* LaMnSbO$_6$ (space group P312), external pressure of 3 GPa: PBEsol conduction-band effective mass 1.13 m_e
* NaBiS$_2$ (space group R$\bar{3}$m), at the lattice parameters of AgBiS$_2$: PBEsol conduction-band effective mass 0.24 m_e
* C$_{14}$H$_{14}$PtO$_{16}$ (space group P$\bar{1}$): OFR2 conduction-band effective mass 1.85 m_e
* LiAgAl$_2$Se$_4$ (space group I$\bar{4}$2m): BLYP conduction-band effective mass 0.20 m_e